DFT results

With r2SCAN+rVV10, we obtain for glassy Al<sub>0.6</sub>La<sub>0.4</sub>O<sub>1.5</sub> (remark: a learned potential made the glass; this method failed its lab check; its conductivities tend to be low) a Allen-Feldman thermal conductivity at 300 K of 0.834 W/(m K) and a thermal diffusivity at 300 K of 0.377 mm²/s.
With r2SCAN+rVV10, we obtain for amorphous N38H30B17Si15 at 1.950 g/cm³ (remark: a learned potential made the glass; this method failed its lab check; its conductivities tend to be low) a Allen-Feldman thermal conductivity at 300 K of 0.756 W/(m K) and a thermal diffusivity at 300 K of 0.419 mm²/s.
With r2SCAN+rVV10, we obtain for amorphous Zr59Y21Ti20 oxide (remark: a learned potential made the glass; this method failed its lab check; its conductivities tend to be low) a Allen-Feldman thermal conductivity at 300 K of 1.05 W/(m K) and a thermal diffusivity at 300 K of 0.411 mm²/s.
With r2SCAN+rVV10, we obtain for glassy Si<sub>0.61</sub>Al<sub>0.24</sub>Ca<sub>0.15</sub>O<sub>x</sub>N<sub>y</sub> (N/(N+O) = 0.16) (remark: a learned potential made the glass; this method failed its lab check; its conductivities tend to be low) a Allen-Feldman thermal conductivity at 300 K of 0.964 W/(m K) and a thermal diffusivity at 300 K of 0.496 mm²/s.
With r2SCAN+rVV10, we obtain for glassy Ge<sub>20</sub>S<sub>35</sub>Te<sub>45</sub> (remark: a learned potential made the glass; the alloy has partly unmixed; this method failed its lab check; its conductivities tend to be low) a Allen-Feldman thermal conductivity at 300 K of 0.136 W/(m K) and a thermal diffusivity at 300 K of 0.112 mm²/s.
Calculations on glassy Ge<sub>45</sub>Te<sub>55</sub> with r2SCAN+rVV10 (remark: a learned potential made the glass; this method failed its lab check; its conductivities tend to be low) yield a Allen-Feldman thermal conductivity at 300 K of 0.171 W/(m K) and a thermal diffusivity at 300 K of 0.131 mm²/s.
Calculations on amorphous Ge45Sb18Te37 with r2SCAN+rVV10 (remark: a learned potential made the glass; this method failed its lab check; its conductivities tend to be low) yield a Allen-Feldman thermal conductivity at 300 K of 0.165 W/(m K) and a thermal diffusivity at 300 K of 0.125 mm²/s.
With r2SCAN+rVV10, we obtain for glassy Si<sub>0.77</sub>Y<sub>0.23</sub>O<sub>x</sub>N<sub>y</sub> (N/(N+O) = 0.47) (remark: a learned potential made the glass; this method failed its lab check; its conductivities tend to be low) a Allen-Feldman thermal conductivity at 300 K of 0.901 W/(m K) and a thermal diffusivity at 300 K of 0.443 mm²/s.
With r2SCAN+rVV10, we obtain for glassy Sn<sub>0.56</sub>Si<sub>0.3</sub>Al<sub>0.14</sub>O<sub>1.93</sub> (remark: a learned potential made the glass; this method failed its lab check; its conductivities tend to be low) a Allen-Feldman thermal conductivity at 300 K of 0.679 W/(m K) and a thermal diffusivity at 300 K of 0.305 mm²/s.
With r2SCAN+rVV10, we obtain for glassy Si<sub>0.37</sub>Ta<sub>0.34</sub>Hf<sub>0.29</sub>O<sub>2.17</sub> (remark: a learned potential made the glass; this method failed its lab check; its conductivities tend to be low) a Allen-Feldman thermal conductivity at 300 K of 0.574 W/(m K) and a thermal diffusivity at 300 K of 0.285 mm²/s.
Calculations on glassy Hf<sub>0.7</sub>Al<sub>0.3</sub>O<sub>1.85</sub> with r2SCAN+rVV10 (remark: a learned potential made the glass; this method failed its lab check; its conductivities tend to be low) yield a Allen-Feldman thermal conductivity at 300 K of 0.857 W/(m K) and a thermal diffusivity at 300 K of 0.336 mm²/s.
With r2SCAN+rVV10, we obtain for amorphous In11Sn7Se82 (remark: a learned potential made the glass; this method failed its lab check; its conductivities tend to be low) a Allen-Feldman thermal conductivity at 300 K of 0.142 W/(m K) and a thermal diffusivity at 300 K of 0.106 mm²/s.
With r2SCAN+rVV10, we obtain for glassy Hf<sub>0.39</sub>Zr<sub>0.36</sub>La<sub>0.25</sub>O<sub>1.875</sub> (remark: a learned potential made the glass; this method failed its lab check; its conductivities tend to be low) a Allen-Feldman thermal conductivity at 300 K of 0.846 W/(m K) and a thermal diffusivity at 300 K of 0.349 mm²/s.
With r2SCAN+rVV10, we obtain for glassy SiO<sub>x</sub>N<sub>y</sub> (N/(N+O) = 0.17) (remark: a learned potential made the glass; the cells have voids; this method failed its lab check; its conductivities tend to be low) a Allen-Feldman thermal conductivity at 300 K of 1.00 W/(m K) and a thermal diffusivity at 300 K of 0.573 mm²/s.
With r2SCAN+rVV10, we obtain for glassy Hf<sub>0.3</sub>Zr<sub>0.25</sub>Ti<sub>0.23</sub>Al<sub>0.22</sub>O<sub>1.89</sub> (remark: a learned potential made the glass; this method failed its lab check; its conductivities tend to be low) a Allen-Feldman thermal conductivity at 300 K of 0.954 W/(m K) and a thermal diffusivity at 300 K of 0.373 mm²/s.
Calculations on glassy Ga<sub>20</sub>Ge<sub>14</sub>S<sub>50</sub>Si<sub>16</sub> with r2SCAN+rVV10 (remark: a learned potential made the glass; this method failed its lab check; its conductivities tend to be low) yield a Allen-Feldman thermal conductivity at 300 K of 0.271 W/(m K) and a thermal diffusivity at 300 K of 0.177 mm²/s.